{"formula": "HfBr4 adsorbed on Si(100)-(2×1), with one H on each dimer atom", "case": "coverage 0.85 per nm², intact", "xc": "r2SCAN+rVV10", "E_def,surf [eV]": 0.02, "adsorbate distortion energy [eV]": 0.11, "interaction energy between the distorted adsorbate and distorted surface [eV]": -0.59, "non-local van der Waals contribution to the adsorption energy [eV]": -0.40, "zero-point vibrational energy difference upon adsorption [eV]": 0.01, "maximum harmonic frequency of the adsorbate [cm^-1]": 269}
{"formula": "benzene adsorbed on hydroxylated monoclinic HfO2(-111), with 2.3 terminal OH and 2.3 bridging OH per nm²", "case": "coverage 0.76 per nm², intact", "xc": "r2SCAN+rVV10", "E_def,surf [eV]": 0.09, "adsorbate distortion energy [eV]": 0.01, "interaction energy between the distorted adsorbate and distorted surface [eV]": -0.82, "non-local van der Waals contribution to the adsorption energy [eV]": -0.41}